Calculated properties

- SrIrNi (Imma), +1.6% uniaxial strain along [100]: r2SCAN density of states N(E) averaged over approximately EF ± 0.2 eV 0.718 states/eV per atom, energy difference ΔE with respect to the unstrained lattice 2.082 meV per atom, uniaxial stress σ (positive in tension) 1.955 GPa
- ordered Hf₀.₅Zr₀.₅O₂ (Cmmm): HSE06 mean atomic volume 12.6 Å³ per atom